| crystal | space group | case | functional | remark | E_form [eV] |
|---|---|---|---|---|---|
| TaBi2NaO6 | R3, #146 | neutral O vacancy (V_{O}) (2-fold site), 40-atom cell, from the pure elements | OFR2 | doubtful: it includes the strain energy of another functional's geometry | 4.85 |